Relaxed structures from a DFT study of an Al vacancy near the interface of pseudomorphic Al0.25Ga0.75N on GaN(0001)

They can include metastable forms and reference structures, such as a clean host or a free molecule. Learned potentials proposed many of the starting structures, and made any amorphous part.

A periodic cell (Al39Ga280N320, charge +3), relaxed in HSE06:
639
Lattice="12.7344 11.0283 0 -12.7344 11.0283 0 0 0 25.7721" pbc="T T T"
N 6.359 7.352 0.631
N -0.008 1.837 0.714
N -4.784 4.593 0.71
N -1.596 4.593 0.713
N 1.583 4.591 0.719
N 4.769 4.596 0.707
N -6.374 7.351 0.666
N -3.19 7.354 0.712
N -0.006 7.353 0.672
N 3.18 7.352 0.707
N -11.15 10.104 0.712
N -7.968 10.106 0.713
N -4.78 10.107 0.713
N -1.601 10.109 0.713
N 1.586 10.109 0.715
N 4.768 10.107 0.712
N 7.951 10.106 0.708
N 11.13 10.104 0.71
N -9.558 12.863 0.674
N -6.374 12.867 0.716
N -3.193 12.867 0.67
N -0.008 12.869 0.713
N 3.177 12.866 0.667
N 6.36 12.867 0.709
N 9.543 12.864 0.666
N -4.787 15.631 0.692
N -1.6 15.622 0.712
N 1.581 15.622 0.711
N 4.77 15.621 0.709
N -3.204 18.377 0.687
N -0.014 18.378 0.665
N 3.174 18.38 0.71
Ga -3.191 3.671 1.341
Ga 3.174 3.666 1.347
Ga -4.787 6.435 1.34
Ga -1.595 6.435 1.344
Ga 1.578 6.434 1.345
Ga 4.774 6.436 1.34
Ga -6.374 9.181 1.342
Ga -0.009 9.185 1.346
Ga 6.359 9.181 1.34
Ga -11.146 11.946 1.345
Ga -7.972 11.945 1.347
Ga -4.777 11.945 1.347
Ga -1.603 11.949 1.345
Ga 11.13 11.949 1.343
Ga 1.59 11.952 1.344
Ga 4.764 11.955 1.344
Ga 7.957 11.955 1.344
Ga -3.193 14.699 1.34
Ga 3.177 14.7 1.34
Ga -4.794 17.465 1.339
Ga -1.599 17.464 1.338
Ga 1.579 17.463 1.341
Ga 4.773 17.464 1.339
Ga -0.007 20.211 1.343
Ga -0.01 3.673 1.359
Ga -9.558 9.187 1.355
Ga -3.19 9.188 1.355
Ga 3.173 9.189 1.358
Ga 9.544 9.186 1.351
Ga -6.374 14.703 1.352
Ga -0.006 14.704 1.357
Ga 6.361 14.707 1.352
N -3.188 3.673 3.293
N -0.004 3.675 3.304
N 3.181 3.674 3.296
N -4.782 6.434 3.292
N -1.594 6.434 3.295
N 1.587 6.434 3.295
N 4.775 6.435 3.289
N -9.556 9.19 3.302
N -6.372 9.188 3.294
N -3.188 9.19 3.303
N -0.005 9.188 3.296
N 3.18 9.189 3.301
N 6.362 9.184 3.288
N 9.544 9.187 3.296
N -11.146 11.947 3.296
N -7.965 11.948 3.297
N -4.778 11.949 3.297
N -1.599 11.949 3.296
N 1.589 11.949 3.295
N 4.769 11.947 3.293
N 7.956 11.946 3.292
N 11.135 11.946 3.294
N -6.371 14.706 3.298
N -3.192 14.705 3.291
N -0.007 14.705 3.303
N 3.178 14.702 3.292
N 6.363 14.703 3.299
N -4.785 17.463 3.287
N -1.6 17.464 3.289
N 1.583 17.463 3.292
N 4.772 17.462 3.292
N -0.006 20.215 3.293
Ga -0.005 1.836 3.936
Ga -4.779 4.596 3.932
Ga -1.597 4.595 3.935
Ga 1.588 4.595 3.936
Ga 4.771 4.596 3.936
Ga -6.372 7.351 3.936
Ga -3.188 7.351 3.934
Ga -0.005 7.352 3.939
Ga 3.18 7.351 3.936
Ga 6.362 7.352 3.941
Ga -11.148 10.109 3.935
Ga -7.962 10.108 3.935
Ga -4.781 10.108 3.935
Ga -1.596 10.11 3.936
Ga 1.586 10.11 3.936
Ga 4.772 10.11 3.934
Ga 7.953 10.109 3.933
Ga 11.138 10.109 3.933
Ga -9.555 12.865 3.94
Ga -6.372 12.865 3.936
Ga -3.189 12.867 3.939
Ga -0.005 12.865 3.936
Ga 3.179 12.867 3.937
Ga 6.363 12.866 3.934
Ga 9.546 12.867 3.937
Ga -4.781 15.625 3.936
Ga -1.599 15.625 3.934
Ga 1.588 15.624 3.933
Ga 4.77 15.624 3.932
Ga -3.191 18.379 3.936
Ga -0.006 18.38 3.936
Ga 3.179 18.379 3.932
N -0.002 1.838 5.889
N -4.777 4.596 5.886
N -1.593 4.596 5.889
N 1.591 4.596 5.889
N 4.774 4.597 5.89
N -6.369 7.352 5.888
N -3.185 7.352 5.888
N -0.001 7.352 5.891
N 3.184 7.351 5.889
N 6.366 7.352 5.893
N -11.145 10.11 5.888
N -7.961 10.11 5.889
N -4.777 10.11 5.889
N -1.593 10.11 5.89
N 1.59 10.109 5.888
N 4.775 10.108 5.887
N 7.956 10.108 5.887
N 11.139 10.109 5.887
N -9.553 12.867 5.892
N -6.369 12.869 5.89
N -3.186 12.869 5.892
N -0.002 12.866 5.889
N 3.182 12.866 5.889
N 6.365 12.866 5.886
N 9.549 12.867 5.888
N -4.778 15.626 5.891
N -1.596 15.625 5.889
N 1.589 15.624 5.887
N 4.773 15.624 5.885
N -3.188 18.379 5.889
N -0.004 18.38 5.889
N 3.181 18.38 5.886
Ga -3.185 3.678 6.523
Ga -0.002 3.677 6.525
Ga 3.181 3.677 6.526
Ga -4.776 6.433 6.523
Ga -1.593 6.434 6.525
Ga 1.59 6.433 6.526
Ga 4.773 6.434 6.529
Ga -9.552 9.19 6.523
Ga -6.369 9.19 6.524
Ga -3.185 9.19 6.525
Ga -0.001 9.191 6.526
Ga 3.182 9.191 6.525
Ga 6.365 9.191 6.527
Ga 9.549 9.19 6.525
Ga -11.145 11.948 6.525
Ga -7.961 11.947 6.525
Ga -4.778 11.947 6.525
Ga -1.593 11.947 6.525
Ga 1.59 11.947 6.525
Ga 4.774 11.948 6.523
Ga 7.957 11.949 6.522
Ga 11.141 11.948 6.523
Ga -6.369 14.705 6.529
Ga -3.186 14.705 6.527
Ga -0.001 14.704 6.523
Ga 3.182 14.705 6.522
Ga 6.366 14.706 6.521
Ga -4.778 17.462 6.53
Ga -1.595 17.462 6.526
Ga 1.591 17.461 6.522
Ga 4.774 17.461 6.522
Ga -0.002 20.219 6.522
N -3.182 3.679 8.478
N 0.003 3.679 8.484
N 3.185 3.679 8.483
N -4.773 6.434 8.478
N -1.589 6.435 8.481
N 1.594 6.434 8.482
N 4.778 6.435 8.488
N -9.55 9.191 8.481
N -6.366 9.191 8.479
N -3.182 9.191 8.483
N 0.002 9.191 8.482
N 3.184 9.191 8.483
N 6.367 9.19 8.485
N 9.552 9.19 8.486
N -11.141 11.949 8.481
N -7.958 11.949 8.482
N -4.775 11.948 8.482
N -1.591 11.947 8.481
N 1.592 11.947 8.48
N 4.776 11.948 8.478
N 7.96 11.949 8.477
N 11.144 11.95 8.478
N -6.366 14.706 8.491
N -3.185 14.706 8.487
N 0 14.704 8.482
N 3.184 14.705 8.477
N 6.368 14.706 8.479
N -4.775 17.462 8.491
N -1.593 17.463 8.485
N 1.593 17.462 8.478
N 4.776 17.462 8.477
N 0.001 20.22 8.478
Ga 0.002 1.84 9.113
Ga -4.773 4.597 9.111
Ga -1.592 4.598 9.114
Ga 1.594 4.598 9.118
Ga 4.773 4.597 9.116
Ga -6.365 7.352 9.109
Ga -3.182 7.351 9.114
Ga 0.002 7.353 9.115
Ga 3.183 7.354 9.116
Ga 6.367 7.354 9.118
Ga -11.141 10.112 9.111
Ga -7.956 10.109 9.112
Ga -4.775 10.108 9.113
Ga -1.589 10.108 9.114
Ga 1.592 10.11 9.116
Ga 4.774 10.113 9.113
Ga 7.958 10.115 9.11
Ga 11.147 10.114 9.109
Ga -9.55 12.868 9.113
Ga -6.366 12.863 9.114
Ga -3.182 12.863 9.11
Ga 0.002 12.864 9.113
Ga 3.184 12.868 9.11
Ga 6.367 12.868 9.11
Ga 9.552 12.87 9.108
Ga -4.774 15.625 9.121
Ga -1.59 15.623 9.111
Ga 1.595 15.625 9.111
Ga 4.776 15.625 9.111
Ga -3.183 18.381 9.117
Ga 0.004 18.383 9.107
Ga 3.186 18.38 9.11
N 0.005 1.84 11.072
N -4.77 4.598 11.07
N -1.589 4.6 11.073
N 1.601 4.601 11.081
N 4.775 4.598 11.081
N -3.178 7.35 11.073
N -6.363 7.353 11.065
N 0.008 7.352 11.073
N 3.188 7.352 11.077
N 6.372 7.354 11.088
N -11.14 10.114 11.072
N -7.953 10.111 11.072
N -4.774 10.11 11.073
N -1.584 10.109 11.074
N 1.595 10.11 11.077
N 4.777 10.114 11.073
N 7.96 10.117 11.07
N 11.152 10.116 11.069
N -9.547 12.87 11.072
N -6.364 12.863 11.078
N -3.18 12.863 11.07
N 0.004 12.862 11.073
N 3.185 12.868 11.066
N 6.369 12.867 11.068
N 9.555 12.871 11.064
N -4.771 15.628 11.097
N -1.589 15.623 11.074
N 1.597 15.626 11.071
N 4.776 15.626 11.069
N -3.182 18.379 11.091
N 0.006 18.384 11.066
N 3.188 18.379 11.07
Ga -3.18 3.68 11.703
Ga 0.003 3.681 11.694
Ga 3.185 3.675 11.712
Ga -4.773 6.435 11.704
Ga -1.585 6.437 11.708
Ga 1.595 6.438 11.715
Ga 4.772 6.435 11.705
Ga -9.547 9.19 11.69
Ga -6.363 9.186 11.703
Ga -3.179 9.188 11.694
Ga 0.006 9.188 11.709
Ga 3.187 9.191 11.702
Ga 6.368 9.204 11.698
Ga 9.556 9.206 11.68
Ga -7.96 11.945 11.704
Ga -4.77 11.944 11.704
Ga -1.587 11.944 11.704
Ga 1.6 11.947 11.706
Ga -11.138 11.951 11.704
Ga 4.776 11.955 11.704
Ga 7.964 11.96 11.701
Ga 11.145 11.957 11.701
Ga -6.374 14.699 11.692
Ga -3.172 14.695 11.695
Ga 0.01 14.701 11.69
Ga 3.189 14.704 11.703
Ga 6.371 14.708 11.692
Ga -4.775 17.467 11.71
Ga -1.575 17.461 11.691
Ga 1.599 17.463 11.701
Ga 4.783 17.463 11.702
Ga 0.006 20.221 11.7
N 0.009 3.683 13.648
N -9.547 9.19 13.643
N -3.177 9.19 13.646
N 9.562 9.209 13.638
N 0.007 14.702 13.645
N 6.373 14.709 13.643
N -3.176 3.649 13.667
N 3.194 3.647 13.686
N -4.798 6.453 13.668
N -1.55 6.455 13.674
N 1.578 6.456 13.688
N 4.806 6.451 13.679
N -6.362 9.155 13.668
N 0.01 9.155 13.675
N 3.192 9.184 13.659
N 6.371 9.176 13.662
N -11.107 11.969 13.67
N -7.987 11.962 13.672
N -4.741 11.963 13.673
N -1.613 11.96 13.671
N 1.629 11.962 13.671
N 4.75 11.973 13.666
N 7.995 11.976 13.663
N 11.12 11.975 13.667
N -6.375 14.698 13.659
N -3.171 14.661 13.673
N 3.188 14.672 13.667
N -4.799 17.483 13.737
N -1.542 17.476 13.667
N 1.571 17.479 13.667
N 4.813 17.48 13.666
N 0.006 20.188 13.668
Al 6.335 7.392 14.232
Ga -4.771 15.576 14.227
Ga -3.13 18.415 14.218
Ga 0.008 1.849 14.276
Ga -4.772 4.598 14.279
Ga -1.585 4.599 14.281
Ga 1.593 4.599 14.286
Ga 4.776 4.603 14.295
Al -6.36 7.35 14.265
Ga -3.176 7.352 14.28
Al 0.01 7.354 14.276
Ga 3.193 7.356 14.308
Ga -11.132 10.112 14.275
Ga -7.956 10.101 14.276
Ga -4.768 10.099 14.277
Ga -1.585 10.101 14.279
Ga 1.601 10.108 14.287
Ga 4.773 10.126 14.286
Ga 7.964 10.129 14.274
Ga 11.158 10.127 14.272
Ga -6.367 12.849 14.277
Al -3.174 12.849 14.263
Al -9.546 12.866 14.267
Ga 0.01 12.863 14.278
Al 3.189 12.871 14.267
Ga 6.371 12.876 14.28
Al 9.555 12.878 14.263
Ga -1.573 15.617 14.27
Ga 1.601 15.622 14.276
Ga 4.783 15.624 14.278
Al 0.022 18.387 14.259
Ga 3.195 18.382 14.275
N 0.01 1.882 16.239
N -4.8 4.582 16.239
N -1.551 4.583 16.241
N -6.36 7.351 16.163
N -3.172 7.386 16.241
N 0.025 7.351 16.177
N 6.366 7.389 16.164
N -11.106 10.094 16.238
N -7.985 10.087 16.238
N -4.738 10.087 16.241
N -1.612 10.086 16.242
N 4.744 10.102 16.233
N 8.008 10.107 16.223
N 11.125 10.102 16.237
N -9.543 12.87 16.169
N -6.362 12.896 16.244
N -3.179 12.861 16.168
N 0.005 12.9 16.241
N 3.185 12.872 16.164
N 6.372 12.907 16.24
N 9.56 12.879 16.161
N -1.559 15.606 16.242
N 1.562 15.607 16.238
N 4.808 15.608 16.238
N -3.157 18.429 16.245
N 0.008 18.385 16.163
N 3.19 18.415 16.236
N 1.573 4.584 16.251
N 4.82 4.598 16.285
N 3.236 7.373 16.302
N 1.635 10.086 16.25
N -4.8 15.597 16.26
Ga -4.77 17.479 16.377
Ga -3.178 3.68 16.838
Al 0.004 3.683 16.837
Ga 3.179 3.666 16.835
Ga -4.774 6.438 16.839
Ga -1.573 6.44 16.84
Al -9.547 9.186 16.831
Ga -6.362 9.175 16.837
Al -3.174 9.184 16.835
Ga 0.013 9.181 16.845
Al 9.556 9.227 16.811
Ga -7.969 11.937 16.831
Ga -4.763 11.935 16.833
Ga -1.583 11.938 16.832
Ga -11.136 11.952 16.834
Ga 1.61 11.951 16.838
Ga 4.771 11.962 16.845
Ga 7.974 11.97 16.841
Ga 11.141 11.971 16.826
Al -6.376 14.684 16.826
Ga -3.159 14.679 16.817
Al 0.014 14.698 16.833
Ga 3.19 14.699 16.837
Al 6.372 14.711 16.835
Ga -1.555 17.459 16.812
Ga 1.602 17.463 16.829
Ga 4.791 17.465 16.837
Ga 0.01 20.219 16.831
Ga 1.604 6.438 16.855
Ga 4.848 6.452 16.883
Al 3.203 9.199 16.851
Ga 6.379 9.241 16.897
N 0.009 3.687 18.734
N -9.558 9.181 18.728
N -3.174 9.186 18.731
N 9.557 9.233 18.715
N -6.391 14.653 18.731
N -0.008 14.706 18.731
N 6.369 14.718 18.73
N 3.171 3.623 18.802
N -3.173 3.662 18.798
N -4.8 6.457 18.799
N -1.541 6.458 18.8
N 1.606 6.454 18.822
N -6.366 9.149 18.799
N 0.016 9.15 18.806
N 3.2 9.193 18.751
N 6.374 9.319 18.765
N -8.011 11.942 18.796
N -11.12 11.958 18.796
N -4.737 11.954 18.801
N -1.607 11.95 18.794
N 1.625 11.97 18.8
N 4.725 12.009 18.803
N 8.017 12.013 18.8
N 11.119 11.996 18.791
N -3.171 14.648 18.791
N 3.176 14.681 18.798
N -1.547 17.471 18.788
N 1.569 17.476 18.791
N 4.812 17.482 18.797
N -0.007 20.181 18.798
N 4.94 6.438 18.988
Ga 0.008 1.862 19.405
Ga -4.78 4.599 19.401
Ga -1.582 4.603 19.406
Ga 1.577 4.593 19.42
Al -6.362 7.346 19.402
Ga -3.176 7.354 19.404
Al 0.011 7.354 19.407
Ga -11.131 10.102 19.403
Ga -7.972 10.075 19.406
Ga -4.762 10.077 19.406
Ga -1.587 10.086 19.406
Ga 1.603 10.117 19.409
Ga 4.805 10.129 19.37
Ga 7.922 10.142 19.372
Ga 11.173 10.176 19.4
Al -9.57 12.835 19.406
Ga -6.391 12.767 19.413
Al -3.155 12.798 19.404
Ga 0.007 12.868 19.405
Al 3.176 12.886 19.399
Ga 6.367 12.886 19.387
Al 9.559 12.899 19.398
Ga -1.568 15.605 19.421
Ga 1.589 15.62 19.403
Ga 4.783 15.623 19.401
Al 0.057 18.387 19.399
Ga 3.196 18.382 19.403
Ga 4.75 4.45 19.466
Ga 3.168 7.413 19.47
Ga -4.799 15.22 19.513
Ga -2.859 18.609 19.491
N 6.163 6.678 19.613
N 6.203 6.871 20.856
N -6.373 7.349 21.292
N -0.014 7.353 21.296
N -9.567 12.836 21.293
N -3.188 12.852 21.288
N 3.16 12.883 21.292
N 9.562 12.88 21.291
N -3.213 18.42 21.33
N -0.022 18.377 21.284
N -0.004 1.871 21.364
N 4.766 4.498 21.388
N -4.811 4.578 21.362
N -1.561 4.581 21.365
N 1.548 4.569 21.374
N -3.189 7.387 21.362
N 3.131 7.4 21.4
N -11.123 10.077 21.36
N -8 10.077 21.362
N -4.747 10.081 21.362
N -1.628 10.085 21.363
N 1.617 10.097 21.369
N 4.713 10.107 21.358
N 7.994 10.109 21.354
N 11.095 10.087 21.354
N -6.375 12.879 21.361
N -0.011 12.904 21.362
N 6.36 12.908 21.359
N -4.812 15.545 21.361
N -1.572 15.6 21.365
N 1.545 15.61 21.36
N 4.799 15.607 21.361
N 3.173 18.413 21.36
Ga -4.766 17.406 21.885
Ga 3.125 3.609 22
Ga -3.185 3.685 21.973
Al -0.018 3.67 21.979
Ga 4.614 6.345 21.978
Ga -4.789 6.438 21.971
Ga -1.599 6.439 21.975
Ga 1.528 6.426 21.995
Al -9.56 9.18 21.974
Ga -6.373 9.17 21.974
Al -3.187 9.182 21.974
Ga -0.007 9.181 21.977
Al 3.158 9.206 21.996
Al 9.537 9.223 21.99
Ga 6.349 9.516 22.041
Ga -11.153 11.931 21.978
Ga -7.985 11.923 21.982
Ga -4.77 11.926 21.981
Ga -1.595 11.934 21.977
Ga 1.588 11.957 21.976
Ga 4.737 12.01 21.968
Ga 7.98 12.016 21.969
Ga 11.132 11.96 21.977
Al -6.406 14.649 22.013
Ga -3.148 14.649 22.005
Al 0.005 14.696 21.977
Ga 3.175 14.711 21.973
Al 6.361 14.717 21.968
Ga -1.562 17.44 21.994
Ga 1.583 17.464 21.974
Ga 4.779 17.465 21.971
Ga -0.007 20.208 21.974
N -4.847 17.487 23.82
N -3.191 3.636 23.925
N 3.168 3.626 23.939
N -0.01 3.671 23.867
N 1.545 6.447 23.938
N 4.799 6.448 23.886
N -4.817 6.453 23.924
N -1.565 6.452 23.928
N -6.375 9.149 23.926
N -0.008 9.149 23.929
N -9.561 9.187 23.863
N -3.19 9.189 23.864
N 3.172 9.193 23.875
N 6.355 9.153 23.897
N 9.539 9.187 23.859
N -11.119 11.96 23.928
N -8.003 11.962 23.929
N -4.748 11.964 23.927
N -1.635 11.967 23.926
N 1.616 11.969 23.928
N 4.732 11.97 23.921
N 7.986 11.967 23.92
N 11.099 11.962 23.925
N -6.379 14.694 23.875
N -3.195 14.664 23.932
N -0.012 14.706 23.863
N 3.173 14.668 23.924
N 6.359 14.705 23.86
N -1.579 17.48 23.921
N 1.542 17.482 23.923
N 4.8 17.481 23.924
N -0.013 20.175 23.921
Ga -0.008 1.84 24.54
Ga -4.788 4.595 24.534
Ga -1.597 4.593 24.539
Ga 4.763 4.576 24.544
Al -6.375 7.349 24.543
Al 6.348 7.348 24.513
Ga -3.193 7.355 24.536
Ga 3.16 7.362 24.541
Ga -11.145 10.1 24.538
Ga -7.972 10.096 24.539
Ga -4.778 10.097 24.538
Ga -1.607 10.103 24.539
Ga 1.576 10.113 24.544
Ga 11.138 10.108 24.54
Ga -6.376 12.85 24.549
Ga -0.009 12.871 24.54
Al 3.17 12.874 24.546
Ga 6.358 12.881 24.537
Al 9.547 12.872 24.546
Ga -4.796 15.616 24.525
Ga -1.59 15.615 24.547
Ga 1.58 15.622 24.537
Ga 4.773 15.623 24.534
Ga -3.205 18.385 24.518
Al -0.008 18.382 24.547
Ga 3.176 18.383 24.535
Ga 1.569 4.585 24.55
Al -0.015 7.353 24.553
Ga 4.733 10.123 24.554
Ga 7.975 10.121 24.55
Al -9.563 12.852 24.556
Al -3.192 12.855 24.554
